## amorphous In-Zn oxide (In:Zn = 1:3), Zn atom (bonded to 4 O; 3.05 Å from the defect) at an O vacancy (charge +2; the missing O was bonded to 1 In and 3 Zn; nearest metals Zn at 1.9 Å, In at 2.6 Å, Zn at 2.7 Å, Zn at 2.7 Å and Zn at 3.1 Å)
r²SCAN results
remark: not checked against measurements; a learned potential made the glass; without the cell's charged background, about 0.2 eV higher per unit of positive charge; with the core hole its sign may differ
initial-state Zn 1s core-level shift (CLS) from the mean Zn binding energy in the defect-free film: 0.72 eV
initial-state Zn 1s core-level binding energy shift relative to the same atom in the defect-free structure: 0.59 eV

## amorphous multicomponent oxide with In, Ga and Zn cations in a mole ratio of 5:1:3, Zn atom (bonded to 4 O; 2.60 Å from the defect) at interstitial H (charge -1; as a hydroxyl; nearest metals Zn at 2.6 Å, In at 2.8 Å, In at 2.9 Å, In at 3.1 Å and In at 3.1 Å)
r²SCAN results
remark: not checked against measurements; a learned potential made the glass; metals trap two of the electrons, and in HSE06 such forms are almost never as stable as charge +1; includes a lasting rearrangement of the glass; without the cell's charged background, about 0.2 eV higher per unit of positive charge; with the core hole its sign may differ
initial-state Zn 1s core-level shift (CLS) from the mean Zn binding energy in the defect-free film: 0.06 eV
initial-state Zn 1s core-level binding energy shift relative to the same atom in the defect-free structure: 0.12 eV

## amorphous Ga-Zn mixed oxide with a molar Ga-to-Zn ratio of 1:2, Zn atom (bonded to 4 O; 3.27 Å from the defect) at an O vacancy holding one H (charge +1; as H on metal; the missing O was bonded to 4 Zn; nearest metals Zn at 1.8 Å, Zn at 2.0 Å, Zn at 2.5 Å, Zn at 3.0 Å and Ga at 3.0 Å)
r²SCAN results
remark: not checked against measurements; a learned potential made the glass; without the cell's charged background, about 0.2 eV higher per unit of positive charge; with the core hole its sign may differ
initial-state Zn 1s core-level shift (CLS) from the mean Zn binding energy in the defect-free film: 0.02 eV
initial-state Zn 1s core-level binding energy shift relative to the same atom in the defect-free structure: -0.15 eV

## a-InGaZnO$_4$ (cooling rate 3 K/ps), Zn atom (bonded to 4 O and 1 H; to 4 O without the defect; 2.01 Å from the defect) at interstitial H (charge -1; as H on metal; nearest metals Ga at 1.6 Å, Zn at 2.0 Å, Zn at 2.4 Å, Ga at 3.1 Å and Zn at 3.1 Å)
r²SCAN results
remark: not checked against measurements; a learned potential made the glass; usually not the lowest form at this charge; without the cell's charged background, about 0.2 eV higher per unit of positive charge; with the core hole its sign may differ
initial-state Zn 1s core-level shift (CLS) from the mean Zn binding energy in the defect-free film: 0.17 eV
initial-state Zn 1s core-level binding energy shift relative to the same atom in the defect-free structure: 0.06 eV